| Crystal | System | Functional | Remark | Harmonic O–H bond-stretching wavenumber [1/cm] | Bond length d(O-H) [Å] | Bader charge on H [e] |
|---|---|---|---|---|---|---|
| H interstitial in amorphous In-Ga-Zn-O (In:Ga:Zn = 2:3:1) | q = +1, O–H group with O–Ga = 2.01 Å, O–In = 2.18, 2.38 Å, H···O = 2.21 Å to the next O | r²SCAN | a learned potential made the glass; this method's wavenumbers just missed their lab check | 3619 | 0.972 | 0.60 |
| H interstitial in an amorphous Ga-Zn mixed oxide (Ga:Zn = 2:1 by moles of metal) | +1 charge, hydroxyl H on an O linked to Zn at 2.00, 2.00, 2.14 Å, next O at 2.34 Å from H | r²SCAN | a learned potential made the glass; this method's wavenumbers just missed their lab check | 3675 | 0.970 | 0.59 |
| H interstitial in amorphous In-Ga-Zn-O (In:Ga:Zn = 1:2:1) | charge -1 (hydroxyl), O–Ga bond lengths 1.88 and 2.04 Å, H to next O 2.46 Å | r²SCAN | a learned potential made the glass; this method's wavenumbers just missed their lab check | 3737 | 0.966 | 0.61 |
| H interstitial in amorphous In-Ga-Zn-O (In:Ga:Zn = 2:1:3) | +1 charge, hydroxyl H on an O linked to Zn at 2.01, 2.01, 2.02 Å, next O at 2.03 Å from H | r²SCAN | a learned potential made the glass; this method's wavenumbers just missed their lab check | 3625 | 0.971 | 0.58 |
| H interstitial in an amorphous In-Ga mixed oxide (In:Ga = 1:2 by moles of metal) | charge +1 (hydroxyl), O–Ga bond lengths 1.87 and 1.96 Å, H to next O 2.17 Å | r²SCAN | a learned potential made the glass; this method's wavenumbers just missed their lab check | 3568 | 0.976 | 0.64 |
| H interstitial in an amorphous In-Zn mixed oxide (In:Zn = 1:3 by moles of metal) | charge -1, hydroxyl configuration, O coordinated to Zn at 1.92 Å and In at 2.19 Å, second-nearest O to H at 1.88 Å | r²SCAN | a learned potential made the glass; this method's wavenumbers just missed their lab check | 3329 | 0.985 | 0.59 |
| a-InGaZnO₄ (cooled at 270 K/ps) with interstitial H | q = +1, O–H group with O–Ga = 2.07 Å, O–In = 2.19, 2.26 Å, H···O = 1.53 Å to the next O | r²SCAN | a learned potential made the glass; this method's wavenumbers just missed their lab check | 2630 | 1.021 | 0.63 |
| H interstitial in an amorphous In-Ga mixed oxide (In:Ga = 1:5 by moles of metal) | charge -1, hydroxyl configuration, O coordinated to Ga at 1.94 Å and In at 2.18 Å, second-nearest O to H at 2.31 Å | r²SCAN | a learned potential made the glass; this method's wavenumbers just missed their lab check | 3756 | 0.965 | 0.57 |
| H interstitial in an amorphous In-Zn mixed oxide (In:Zn = 1:5 by moles of metal) | +1 charge, hydroxyl H on an O linked to Zn at 1.98, 2.00, 2.13 Å, next O at 2.65 Å from H | r²SCAN | a learned potential made the glass; this method's wavenumbers just missed their lab check | 3705 | 0.968 | 0.57 |
| H interstitial in amorphous In-Ga-Zn-O (In:Ga:Zn = 2:1:2) | q = -1, O–H group with O–Ga = 1.90 Å, O–Zn = 2.06, 2.24 Å, H···O = 1.57 Å to the next O | r²SCAN | a learned potential made the glass; this method's wavenumbers just missed their lab check | 2861 | 1.008 | 0.62 |
| H interstitial in amorphous In-Ga-Zn-O (In:Ga:Zn = 3:1:1) | q = +1, O–H group with O–Zn = 2.02 Å, O–In = 2.19, 2.35 Å, H···O = 1.84 Å to the next O | r²SCAN | a learned potential made the glass; this method's wavenumbers just missed their lab check | 3271 | 0.990 | 0.61 |
| H interstitial in an amorphous In-Ga mixed oxide (In:Ga = 3:1 by moles of metal) | +1 charge, hydroxyl H on an O linked to In at 2.29, 2.40, 2.44 Å, next O at 1.97 Å from H | r²SCAN | a learned potential made the glass; this method's wavenumbers just missed their lab check | 3441 | 0.981 | 0.59 |
| H interstitial in amorphous In-Ga-Zn-O (In:Ga:Zn = 10:1:1) | net charge -1, hydroxide with In–O = 2.17 and 2.35 Å, Ga–O = 2.28 Å, shortest noncovalent H···O distance 1.93 Å | r²SCAN | a learned potential made the glass; this method's wavenumbers just missed their lab check | 3471 | 0.979 | 0.58 |
| interstitial H in amorphous In-Ga-Zn oxide (In:Ga:Zn = 1:3:2) | charge -1, as a hydroxyl whose O is bonded to Ga at 1.95 Å, In at 2.15 Å, with the next O 1.78 Å from H | r²SCAN | a learned potential made the glass; this method's wavenumbers just missed their lab check | 3280 | 0.988 | 0.61 |
| interstitial H in amorphous In-Ga oxide (In:Ga = 2:1) | charge +1, as a hydroxyl whose O is bonded to In at 2.10 Å, In at 2.12 Å, with the next O 1.83 Å from H | r²SCAN | a learned potential made the glass; this method's wavenumbers just missed their lab check | 3386 | 0.982 | 0.60 |
| H interstitial in amorphous In-Sn-Zn-O (In:Sn:Zn = 3:1:2) | -1 charge state, OH with O bonded to Zn×2 (1.98/2.01 Å) and In (2.24 Å), d(H···O) = 1.5 Å to the next O | r²SCAN | a learned potential made the glass; this method's wavenumbers just missed their lab check | 2611 | 1.020 | 0.62 |
| H interstitial in an amorphous Ga-Zn mixed oxide (Ga:Zn = 5:1 by moles of metal) | charge -1, hydroxyl configuration, O coordinated to Ga at 1.86 Å and Zn at 2.15 Å, second-nearest O to H at 2.19 Å | r²SCAN | a learned potential made the glass; this method's wavenumbers just missed their lab check | 3627 | 0.972 | 0.59 |
| interstitial H in amorphous In-Ga-Zn oxide (In:Ga:Zn = 1:4:1) | charge +1, as a hydroxyl whose O is bonded to Ga at 1.87 Å, Ga at 1.98 Å, with the next O 2.33 Å from H | r²SCAN | a learned potential made the glass; this method's wavenumbers just missed their lab check | 3770 | 0.964 | 0.59 |
| H interstitial in an amorphous Ga-Zn mixed oxide (Ga:Zn = 1:2 by moles of metal) | q = -1, O–H group with O–Ga = 1.94 Å, O–Zn = 2.04, 2.18 Å, H···O = 1.72 Å to the next O | r²SCAN | a learned potential made the glass; this method's wavenumbers just missed their lab check | 2960 | 1.005 | 0.63 |
| H interstitial in amorphous In-Ga-Zn-O (In:Ga:Zn = 3:2:1) | charge -1, hydroxyl configuration, O coordinated to Ga at 1.96 Å and In at 2.17 Å, second-nearest O to H at 2.18 Å | r²SCAN | a learned potential made the glass; this method's wavenumbers just missed their lab check | 3620 | 0.973 | 0.59 |
| H interstitial in an amorphous In-Zn mixed oxide (In:Zn = 1:1 by moles of metal) | +1 charge, hydroxyl H on an O linked to In at 2.15, 2.18, 2.54 Å, next O at 1.68 Å from H | r²SCAN | a learned potential made the glass; this method's wavenumbers just missed their lab check | 3129 | 0.993 | 0.62 |
| interstitial H in amorphous In-Ga-Zn oxide (In:Ga:Zn = 5:1:6) | charge +1, as a hydroxyl whose O is bonded to In at 2.16 Å, Zn at 2.16 Å, Zn at 2.18 Å, with the next O 2.38 Å from H | r²SCAN | a learned potential made the glass; this method's wavenumbers just missed their lab check | 3724 | 0.966 | 0.56 |
| interstitial H in amorphous In-Ga-Zn oxide (In:Ga:Zn = 4:1:1) | charge +1, as a hydroxyl whose O is bonded to In at 2.16 Å, In at 2.23 Å, In at 2.51 Å, with the next O 1.83 Å from H | r²SCAN | a learned potential made the glass; this method's wavenumbers just missed their lab check | 3287 | 0.988 | 0.62 |
| H interstitial in an amorphous Ga-Zn mixed oxide (Ga:Zn = 1:5 by moles of metal) | q = +1, O–H group with O–Ga = 1.93 Å, O–Zn = 2.07, 2.31 Å, H···O = 2.77 Å to the next O | r²SCAN | a learned potential made the glass; this method's wavenumbers just missed their lab check | 3715 | 0.969 | 0.60 |
| H interstitial in an amorphous In-Ga mixed oxide (In:Ga = 1:1 by moles of metal) | -1 charge, hydroxyl H on an O linked to In at 2.24, 2.28, 2.29 Å, next O at 2.07 Å from H | r²SCAN | a learned potential made the glass; this method's wavenumbers just missed their lab check | 3548 | 0.976 | 0.59 |